First-principles data

| crystal | case | functional | remark | isotropic part of the ⁶⁷Zn hyperfine interaction [MHz] | principal value of A(⁶⁷Zn) with the smallest magnitude [MHz] | principal ⁶⁷Zn HFCC (middle in magnitude) [MHz] | principal value of A(⁶⁷Zn) with the largest magnitude [MHz] |
|---|---|---|---|---|---|---|---|
| amorphous phase of In-Ga-Zn-O with 1:1:2 cation stoichiometry | Zn atom (neighbours O at 1.94, 1.95 and 1.99 Å; nearest metal Zn at 2.85 Å; 1.87 Å from the defect) at an O vacancy (charge +1; the missing O was bonded to 1 In, 1 Ga and 2 Zn; nearest metals Zn at 1.9 Å, Zn at 1.9 Å, In at 2.2 Å, Ga at 2.9 Å and Ga at 3.6 Å) | r2SCAN | not checked against measurements; a learned potential made the glass; it may ionize in a larger cell; the isotropic part lacks core polarization; this form is never the stable one in HSE06 | 177 | 169 | 170 | 193 |